Within ωB97M-V//ωB97X-D3(BJ), the gas-phase dissociative ionization e⁻ + MnMe(CO)2 → MnMe(CO)⁺ + CO + 2 e⁻ (remark: not checked against measurements) is found to have a thermodynamic threshold energy at 0 K of 7.02 eV.
the electron-induced dipolar dissociation of gaseous GaH(NH₂)₂ into H⁻ and Ga(NH₂)₂⁺ was studied in CCSD(T)//ωB97X-D3(BJ) (remark: not checked against measurements), where its thermodynamic threshold energy at 0 K equals 9.51 eV.
the gas-phase DEA channel SnCl₃(OH) + e⁻ → SnCl₃⁻ + OH was studied in ωB97M-V//ωB97X-D3(BJ) (remark: not checked against measurements), where its thermodynamic threshold energy at 0 K equals -0.49 eV.
the gas-phase dissociative electron attachment e⁻ + TaMeCl3 → TaCl3⁻ + CH3 was studied in r2SCAN-D4//ωB97X-D3(BJ) (remark: not checked against measurements; a ground state's spin is unsure), where its thermodynamic threshold energy at 0 K equals 1.44 eV.